crystal, symmetry, functional, net magnetic moment [μB per atom]
RbOH·H₂O, "Cm, no. 8", r²SCAN, 0.00
ZnTl₂F₄, "I4/mmm, no. 139", r²SCAN, 0.00